First-principles data

an O vacancy with added 2 H near the interface of SiO2 on relaxed Si0.25Ge0.75(001), 0.0 Å into the amorphous SiO2 from interface 1 by HISS (remark: one site in one model; a metastable level in HSE06; the passivant doesn't stay bonded at the defect; the same calculation in HSE06 missed its lab check) → Fermi level position above the Si<sub>0.25</sub>Ge<sub>0.75</sub> VBM where the stable charge state changes between +2 and +1 0.08 eV